DFT results

When Tc on Ga's site in wurtzite GaN (charge +1, spin 1/2, about Cs symmetry, nucleus: Ga with 4 N at 1.93 to 1.97 Å, 3.26 Å from the atom with the most spin, mean of 2 alike) is calculated with HSE06, the quadrupole coupling eQVzz/h of ⁶⁹Ga is 11.8 MHz, the field-gradient asymmetry η is 0.24, the net spin on the atom (in its Voronoi cell) is 0.002 electrons and the net p spin on the atom (in its PAW sphere) is 0.002 electrons.